Calculated properties

O2 on the hfac-covered Rh(211) surface (1.7 hfac nm⁻²), 1.78 nm² cell, hfac: hexafluoroacetylacetonate / rev-vdW-DF2 (remark: the layer has a lower arrangement that the search missed; the search may have missed a lower arrangement of the layer) / shortest bond from adsorbate O to surface Rh: 1.92 Å / O-O bond length within the adsorbate: 1.37 Å
Rh(acac)3* on Al/Rh-terminated RhAl(110), acac: acetylacetonate / rev-vdW-DF2 / shortest bond from adsorbate O to surface Rh: 2.25 Å